Relaxed structures from a DFT study of the Al vacancy at the Al core of the 30° Shockley partial in AlAs (F-43m)

They can include metastable forms and reference structures, such as a clean host or a free molecule. Learned potentials proposed many of the starting structures, and made any amorphous part.

The defect in the perfect supercell (Al287As288, charge +3), relaxed in r2SCAN:
575
Lattice="20.8685 -19.675 0 20.8685 19.675 0 0 0 16.0646" pbc="T T T"
As 20.869 -17.209 -0.001
Al 23.191 -16.391 -0.001
As 16.231 -13.936 -0.002
As 23.188 -13.932 -0.002
Al 18.549 -13.114 -0.002
Al 25.504 -13.116 -0.001
As 11.594 -10.657 -0.001
Al 13.913 -9.837 -0.001
Al 27.82 -9.836 -0.001
As 13.911 -7.379 -0.001
Al 9.278 -6.559 0
As 9.274 -4.1 -0.001
As 16.228 -4.1 -0.001
As 37.084 -4.05 0.004
Al 4.647 -3.275 0
Al 11.593 -3.284 -0.001
As 4.637 -0.817 -0.001
As 11.591 -0.822 -0.001
As 18.547 -0.82 0
As 39.419 -0.799 0
Al 0.015 0.013 0
Al 6.958 -0.003 -0.001
Al 13.91 -0.012 0
Al 20.864 -0.003 -0.001
Al 34.779 0.007 -0.001
As 6.952 2.46 -0.001
As 13.911 2.455 0.001
As 20.868 2.458 0.002
As 27.822 2.465 -0.002
Al 9.271 3.263 -0.001
Al 16.23 3.26 0.002
Al 23.187 3.277 0
Al 37.1 3.284 -0.001
As 9.258 5.733 0
As 16.233 5.737 0.005
As 23.19 5.737 0.002
As 30.144 5.739 -0.001
Al 11.573 6.506 0
Al 18.566 6.526 0.005
Al 25.51 6.559 0.001
Al 32.462 6.561 -0.001
As 11.545 9.019 0.005
As 18.582 8.995 0.009
As 25.509 9.018 0.002
Al 13.915 9.303 0.01
Al 20.905 9.834 0.005
Al 27.831 9.838 0
As 20.871 12.296 0.005
As 27.825 12.297 0
Al 23.205 13.123 0.002
Al 16.738 13.296 0.011
As 23.19 15.579 0.001
Al 18.594 16.435 0
Al 19.714 -16.388 2.009
As 19.71 -13.932 2.006
As 26.66 -13.937 2.008
Al 15.072 -13.114 2.006
Al 22.028 -13.113 2.007
As 15.072 -10.657 2.006
As 22.029 -10.654 2.005
As 28.976 -10.661 2.009
Al 10.436 -9.837 2.008
Al 17.389 -9.836 2.006
Al 24.343 -9.835 2.005
As 10.433 -7.379 2.008
As 17.389 -7.378 2.006
As 24.352 -7.376 1.999
As 31.267 -7.404 1.99
Al 12.753 -6.56 2.007
Al 19.705 -6.557 2.005
Al 26.662 -6.549 1.997
As 5.797 -4.098 2.008
As 12.751 -4.101 2.007
As 19.705 -4.098 2.006
As 26.655 -4.095 2.003
As 33.635 -4.052 1.99
Al 8.119 -3.281 2.007
Al 15.069 -3.284 2.007
Al 22.019 -3.277 2.006
Al 28.956 -3.259 2.013
As 1.16 -0.815 2.009
As 8.114 -0.82 2.007
As 15.069 -0.822 2.008
As 22.023 -0.819 2.007
As 28.978 -0.811 2.003
As 35.943 -0.808 2.009
Al 3.484 0.004 2.008
Al 10.433 -0.009 2.008
Al 17.387 -0.008 2.008
Al 24.338 0.004 2.007
Al 31.294 0.002 1.997
Al 38.269 0.017 2.016
As 3.476 2.462 2.007
As 10.431 2.457 2.009
As 17.39 2.458 2.011
As 24.344 2.462 2.009
As 31.305 2.455 2
As 38.26 2.467 2.008
Al 5.795 3.276 2.008
Al 12.75 3.259 2.01
Al 19.712 3.267 2.012
Al 26.661 3.284 2.007
Al 33.621 3.284 2.006
As 12.75 5.735 2.012
As 19.715 5.731 2.017
As 26.665 5.741 2.009
As 33.622 5.738 2.006
Al 8.105 6.546 2.015
Al 15.079 6.505 2.029
Al 22.037 6.552 2.011
Al 28.985 6.56 2.007
As 22.037 9.015 2.017
As 28.985 9.018 2.009
Al 17.445 9.8 2.006
Al 24.36 9.838 2.012
As 24.348 12.297 2.011
Al 19.762 13.128 2.03
Al 26.673 13.118 2.009
As 19.711 15.581 2.012
Al 22.046 16.406 2.01
Al 35.973 -3.248 2.06
As 15.101 9.018 2.066
Al 10.418 9.8 2.06
As 17.401 12.271 2.066
Al 33.371 -6.378 2.458
As 20.87 -17.209 4.016
Al 23.189 -16.392 4.016
As 16.232 -13.931 4.015
As 23.185 -13.934 4.015
Al 18.551 -13.111 4.015
Al 25.5 -13.119 4.017
As 11.595 -10.657 4.015
As 18.55 -10.655 4.013
As 25.5 -10.658 4.014
Al 13.913 -9.837 4.015
Al 20.867 -9.835 4.013
Al 27.81 -9.844 4.022
As 13.912 -7.379 4.015
As 20.87 -7.377 4.011
As 27.808 -7.383 4.011
Al 9.277 -6.559 4.016
Al 16.23 -6.559 4.014
Al 23.183 -6.555 4.009
Al 30.1 -6.545 4.039
As 9.273 -4.1 4.015
As 16.228 -4.1 4.015
As 23.181 -4.098 4.012
As 30.137 -4.092 4.008
As 37.118 -4.076 4.044
Al 4.645 -3.276 4.016
Al 11.593 -3.284 4.016
Al 18.544 -3.281 4.015
Al 25.491 -3.272 4.013
Al 32.436 -3.239 4.039
As 4.636 -0.819 4.016
As 11.591 -0.822 4.016
As 18.546 -0.819 4.017
As 25.501 -0.816 4.013
As 32.462 -0.8 4.011
As 39.424 -0.807 4.019
Al 0.011 0.013 4.019
Al 6.957 -0.004 4.016
Al 13.909 -0.01 4.016
Al 20.864 -0.003 4.017
Al 27.813 0.011 4.014
Al 34.784 0.019 4.022
As 6.951 2.456 4.016
As 13.909 2.456 4.018
As 20.868 2.458 4.02
As 27.823 2.465 4.013
As 34.782 2.468 4.015
Al 9.269 3.264 4.018
Al 16.229 3.26 4.021
Al 23.186 3.279 4.017
Al 30.141 3.282 4.01
Al 37.102 3.29 4.017
As 9.266 5.729 4.019
As 16.238 5.731 4.037
As 23.188 5.739 4.021
As 30.145 5.737 4.013
Al 11.582 6.523 4.029
Al 18.56 6.545 4.024
Al 25.509 6.56 4.017
Al 32.463 6.561 4.014
As 11.579 8.993 4.044
As 18.557 9.013 4.033
As 25.508 9.019 4.021
Al 20.885 9.832 4.024
Al 27.83 9.838 4.017
As 20.878 12.293 4.037
As 27.823 12.296 4.018
Al 23.205 13.123 4.021
As 23.189 15.579 4.019
Al 18.58 16.42 4.029
Al 13.876 9.8 4.062
As 13.951 12.271 4.064
Al 16.256 13.165 4.063
Al 19.713 -16.387 6.024
As 19.709 -13.932 6.023
As 26.66 -13.938 6.024
Al 15.073 -13.111 6.023
Al 22.026 -13.114 6.023
As 15.073 -10.655 6.023
As 22.025 -10.656 6.022
As 28.973 -10.663 6.026
Al 10.437 -9.838 6.024
Al 17.391 -9.835 6.022
Al 24.338 -9.837 6.023
Al 31.277 -9.844 6.044
As 10.434 -7.379 6.024
As 17.392 -7.377 6.022
As 24.339 -7.378 6.019
As 31.299 -7.381 6.016
Al 12.753 -6.56 6.023
Al 19.709 -6.557 6.021
Al 26.645 -6.551 6.024
As 5.796 -4.099 6.024
As 12.751 -4.1 6.024
As 19.705 -4.098 6.022
As 26.657 -4.095 6.018
As 33.624 -4.093 6.016
Al 8.117 -3.282 6.024
Al 15.069 -3.284 6.023
Al 22.019 -3.278 6.021
Al 28.963 -3.264 6.021
Al 35.939 -3.251 6.044
As 1.162 -0.815 6.025
As 8.113 -0.822 6.024
As 15.069 -0.821 6.024
As 22.025 -0.82 6.023
As 28.979 -0.812 6.018
As 35.943 -0.805 6.026
Al 3.483 0.003 6.025
Al 10.432 -0.009 6.024
Al 17.386 -0.005 6.026
Al 24.339 0.003 6.021
Al 31.29 0.018 6.024
Al 38.266 0.016 6.028
As 3.476 2.461 6.024
As 10.43 2.454 6.025
As 17.388 2.461 6.031
As 24.346 2.461 6.024
As 31.303 2.468 6.02
As 38.261 2.468 6.024
Al 5.794 3.275 6.024
Al 12.748 3.261 6.028
Al 19.708 3.274 6.028
Al 26.662 3.284 6.022
Al 33.621 3.29 6.023
As 12.751 5.728 6.032
As 19.71 5.738 6.034
As 26.666 5.741 6.024
As 33.623 5.743 6.023
Al 8.105 6.548 6.028
Al 15.065 6.544 6.039
Al 22.032 6.556 6.029
Al 28.987 6.558 6.023
As 15.074 9.014 6.044
As 22.029 9.017 6.033
As 28.986 9.016 6.024
Al 17.394 9.835 6.037
Al 24.353 9.839 6.028
As 17.396 12.296 6.044
As 24.345 12.297 6.031
Al 19.721 13.128 6.039
Al 26.669 13.118 6.026
As 19.718 15.582 6.032
Al 22.042 16.406 6.028
Al 33.604 -6.544 6.079
As 20.869 -17.21 8.032
Al 23.188 -16.393 8.032
As 16.232 -13.931 8.031
As 23.184 -13.935 8.031
Al 18.551 -13.111 8.031
Al 25.499 -13.119 8.031
As 11.595 -10.657 8.032
As 18.55 -10.654 8.031
As 25.498 -10.659 8.031
Al 13.914 -9.836 8.031
Al 20.866 -9.835 8.031
Al 27.806 -9.839 8.03
As 13.912 -7.378 8.031
As 20.868 -7.377 8.031
As 27.813 -7.379 8.025
Al 9.277 -6.56 8.032
Al 16.231 -6.559 8.03
Al 23.182 -6.556 8.031
Al 30.113 -6.544 8.01
As 9.273 -4.1 8.032
As 16.229 -4.1 8.031
As 23.181 -4.098 8.028
As 30.134 -4.091 8.02
As 37.106 -4.09 8.034
Al 4.645 -3.277 8.033
Al 11.593 -3.284 8.032
Al 18.545 -3.281 8.03
Al 25.49 -3.272 8.025
Al 32.44 -3.253 8.01
As 4.637 -0.819 8.032
As 11.591 -0.823 8.032
As 18.547 -0.82 8.032
As 25.502 -0.816 8.029
As 32.461 -0.806 8.025
As 39.422 -0.81 8.033
Al 0.008 0.01 8.033
Al 6.957 -0.003 8.032
Al 13.91 -0.01 8.033
Al 20.864 -0.002 8.031
Al 27.813 0.012 8.026
Al 34.778 0.021 8.03
As 6.952 2.457 8.032
As 13.911 2.454 8.034
As 20.868 2.459 8.034
As 27.823 2.465 8.03
As 34.782 2.47 8.031
Al 9.269 3.268 8.032
Al 16.226 3.274 8.038
Al 23.186 3.278 8.032
Al 30.141 3.283 8.032
Al 37.102 3.29 8.031
As 9.268 5.732 8.032
As 16.228 5.744 8.045
As 23.189 5.738 8.034
As 30.145 5.739 8.032
Al 11.581 6.542 8.033
Al 18.55 6.554 8.04
Al 25.509 6.56 8.033
Al 32.464 6.562 8.032
As 11.588 9.009 8.034
As 18.547 9.02 8.044
As 25.507 9.018 8.034
Al 13.897 9.832 8.044
Al 20.873 9.839 8.039
Al 27.829 9.837 8.032
As 20.862 12.298 8.046
As 27.825 12.296 8.032
Al 16.233 13.134 8.044
Al 23.191 13.122 8.039
As 23.19 15.578 8.035
Al 18.561 16.414 8.034
As 13.918 12.294 8.065
Al 19.713 -16.387 10.039
As 19.709 -13.932 10.039
As 26.66 -13.938 10.039
Al 15.072 -13.112 10.04
Al 22.027 -13.113 10.039
As 15.072 -10.656 10.04
As 22.027 -10.655 10.04
As 28.972 -10.662 10.036
Al 10.437 -9.837 10.04
Al 17.39 -9.836 10.039
Al 24.34 -9.836 10.039
Al 31.277 -9.846 10.023
As 10.434 -7.379 10.04
As 17.39 -7.378 10.039
As 24.348 -7.377 10.04
As 31.282 -7.383 10.011
Al 12.753 -6.56 10.039
Al 19.706 -6.558 10.038
Al 26.657 -6.551 10.035
Al 33.56 -6.514 10.012
As 5.797 -4.099 10.04
As 12.751 -4.101 10.04
As 19.705 -4.098 10.038
As 26.652 -4.095 10.033
As 33.62 -4.076 10.011
Al 8.118 -3.281 10.04
Al 15.069 -3.284 10.039
Al 22.019 -3.278 10.037
Al 28.953 -3.257 10.015
Al 35.941 -3.25 10.022
As 1.16 -0.815 10.04
As 8.114 -0.821 10.04
As 15.069 -0.822 10.04
As 22.024 -0.819 10.038
As 28.977 -0.808 10.034
As 35.942 -0.805 10.036
Al 3.482 0.003 10.04
Al 10.433 -0.007 10.04
Al 17.387 -0.007 10.04
Al 24.339 0.004 10.036
Al 31.294 0.006 10.036
Al 38.265 0.016 10.036
As 3.476 2.461 10.04
As 10.431 2.456 10.04
As 17.39 2.458 10.041
As 24.345 2.461 10.039
As 31.304 2.459 10.041
As 38.261 2.467 10.039
Al 5.794 3.276 10.039
Al 12.748 3.264 10.04
Al 19.709 3.273 10.042
Al 26.662 3.284 10.038
Al 33.62 3.287 10.04
As 12.75 5.732 10.039
As 19.712 5.737 10.043
As 26.666 5.741 10.04
As 33.622 5.741 10.041
Al 8.104 6.549 10.036
Al 15.06 6.557 10.048
Al 22.034 6.555 10.042
Al 28.986 6.56 10.04
As 22.03 9.016 10.042
As 28.986 9.017 10.04
Al 17.391 9.838 10.049
Al 24.354 9.838 10.042
As 24.348 12.297 10.041
Al 19.707 13.129 10.049
Al 26.672 13.118 10.04
As 19.714 15.582 10.039
Al 22.04 16.405 10.04
As 15.064 9.037 10.059
As 17.371 12.298 10.059
As 20.869 -17.21 12.048
Al 23.19 -16.391 12.047
As 16.231 -13.935 12.048
As 23.187 -13.933 12.048
Al 18.55 -13.113 12.047
Al 25.503 -13.116 12.046
As 11.594 -10.657 12.048
As 18.549 -10.656 12.047
As 25.506 -10.655 12.048
Al 13.913 -9.837 12.048
Al 20.866 -9.836 12.047
Al 27.816 -9.837 12.04
As 13.912 -7.379 12.047
As 20.868 -7.377 12.047
Al 9.278 -6.559 12.048
Al 16.23 -6.56 12.047
Al 23.181 -6.555 12.046
Al 30.122 -6.516 11.98
As 9.274 -4.1 12.048
As 16.229 -4.1 12.047
As 23.18 -4.098 12.045
As 30.114 -4.077 12.03
As 37.11 -4.078 12.03
Al 4.646 -3.276 12.048
Al 11.593 -3.284 12.048
Al 18.545 -3.281 12.047
Al 25.489 -3.271 12.041
Al 32.416 -3.272 11.98
As 4.637 -0.818 12.048
As 11.591 -0.822 12.048
As 18.547 -0.82 12.048
As 25.5 -0.815 12.045
As 39.421 -0.809 12.046
Al 0.009 0.012 12.047
Al 6.957 -0.003 12.047
Al 13.91 -0.01 12.048
Al 20.864 -0.004 12.046
Al 27.811 0.012 12.041
Al 34.778 0.01 12.039
As 6.952 2.459 12.047
As 13.91 2.456 12.048
As 20.869 2.457 12.048
As 27.822 2.465 12.046
As 34.781 2.461 12.049
Al 9.269 3.268 12.047
Al 16.23 3.26 12.049
Al 23.187 3.278 12.047
Al 30.14 3.283 12.046
Al 37.1 3.286 12.046
As 9.267 5.734 12.046
As 16.238 5.732 12.04
As 23.189 5.738 12.049
As 30.144 5.739 12.048
Al 11.582 6.529 12.04
Al 25.51 6.559 12.048
Al 32.463 6.561 12.048
As 11.578 9.002 12.03
As 18.556 9.014 12.05
As 25.509 9.018 12.048
Al 13.866 9.832 12.046
Al 27.831 9.838 12.048
As 20.877 12.293 12.041
As 27.825 12.297 12.048
Al 23.205 13.123 12.049
Al 16.221 13.163 12.046
As 23.189 15.579 12.048
Al 18.574 16.418 12.041
As 27.831 -7.377 12.052
As 32.464 -0.825 12.052
Al 18.561 6.546 12.052
Al 20.885 9.832 12.051
As 13.861 12.334 12.055
As 31.325 -7.34 14.01
Al 26.654 -6.548 14.049
As 33.594 -4.13 14.01
Al 28.951 -3.256 14.041
Al 35.947 -3.281 14.017
Al 31.29 0.008 14.049
Al 38.258 0.002 14.05
Al 15.078 6.505 14.046
Al 8.116 6.561 14.049
As 15.099 9.018 14.021
Al 10.44 9.834 14.017
As 17.399 12.272 14.022
Al 19.762 13.13 14.046
Al 19.709 -16.394 14.055
As 19.707 -13.937 14.055
As 26.669 -13.927 14.055
Al 15.072 -13.114 14.055
Al 22.026 -13.115 14.055
As 15.072 -10.657 14.056
As 22.027 -10.656 14.055
As 28.993 -10.636 14.054
Al 10.437 -9.837 14.056
Al 17.389 -9.836 14.055
Al 24.342 -9.836 14.055
As 10.434 -7.379 14.056
As 17.389 -7.378 14.055
As 24.347 -7.377 14.054
Al 12.753 -6.56 14.056
Al 19.705 -6.558 14.054
As 5.797 -4.098 14.056
As 12.751 -4.101 14.056
As 19.705 -4.099 14.055
As 26.652 -4.094 14.051
Al 8.119 -3.281 14.055
Al 15.069 -3.284 14.055
Al 22.019 -3.278 14.053
As 1.162 -0.813 14.055
As 8.114 -0.82 14.055
As 15.069 -0.822 14.056
As 22.024 -0.819 14.055
As 28.975 -0.808 14.052
As 35.925 -0.833 14.054
Al 3.486 0.006 14.056
Al 10.433 -0.009 14.056
Al 17.387 -0.008 14.056
Al 24.338 0.004 14.053
As 3.48 2.466 14.056
As 10.431 2.457 14.055
As 17.39 2.458 14.058
As 24.345 2.461 14.056
As 31.303 2.459 14.055
As 38.253 2.456 14.055
Al 5.799 3.282 14.054
Al 12.75 3.257 14.057
Al 19.712 3.267 14.057
Al 26.661 3.284 14.055
Al 33.62 3.284 14.055
As 12.749 5.734 14.055
As 19.716 5.731 14.057
As 26.666 5.741 14.057
As 33.622 5.738 14.056
Al 22.038 6.552 14.059
Al 28.985 6.56 14.056
As 22.037 9.015 14.057
As 28.985 9.017 14.056
Al 17.444 9.801 14.078
Al 24.361 9.838 14.057
As 24.349 12.297 14.058
Al 26.673 13.119 14.057
As 19.713 15.583 14.055
Al 22.048 16.407 14.057
As 33.701 -6.614 14.205
As 27.842 -7.377 16.047
Al 30.134 -6.513 16.048
Al 32.417 -3.282 16.048
As 32.468 -0.834 16.047
As 18.549 -10.657 16.062
As 25.509 -10.654 16.062
Al 20.866 -9.836 16.062
As 20.868 -7.377 16.062
Al 16.229 -6.56 16.063
Al 23.181 -6.555 16.061
As 23.181 -4.097 16.062
As 30.117 -4.079 16.057
Al 18.544 -3.281 16.063
Al 25.489 -3.27 16.061
As 25.499 -0.815 16.062
Al 27.81 0.011 16.061
As 34.781 2.457 16.063
Al 30.139 3.284 16.062
